According to GLLB-SC, ZnMg2O3 (I4/mmm) (biaxially strained by +0.8% in the (001) plane) has a hole effective mass m_h* harmonically averaged over directions of 1.005 m0.

At the PBE+D3(BJ) level, MgCu2SnS4 (I-4) (+1.5% uniaxial strain along [001]) shows a hole effective mass m_h* harmonically averaged over directions of 0.337 m0.

According to SCAN, cubic perovskite PbKBr3 has a hole effective mass m_h* harmonically averaged over directions of 0.156 m0.

According to GFN1-xTB (tight binding), 24R-SiC (R3m) (biaxially strained by +3% in the (0001) plane) has a hole effective mass m_h* harmonically averaged over directions of 0.771 m0. When unstrained SiC (phase not stated) is measured, the hole mass is 1 m_e (mean value).

According to DFT-PBE, Ti2N2O (Cmc2_1) (lattice fixed to that of Ge2N2O) has a hole effective mass m_h* harmonically averaged over directions of 2.596 m0.

According to r2SCAN+rVV10, Mn2P2S3Se3 (R3) (remark: doubtful) has a hole effective mass m_h* harmonically averaged over directions of 0.914 m0.

According to DFT (LDA), an ultrathin sheet of ordered PbS0.5Se0.5 (remark: doubtful) has a hole effective mass m_h* harmonically averaged over directions of 0.122 m0.

At the DFT-PBEsol level, Hf2SrBaO6 (P4/mmm) (remark: doubtful) shows a hole effective mass m_h* harmonically averaged over directions of 1.179 m0.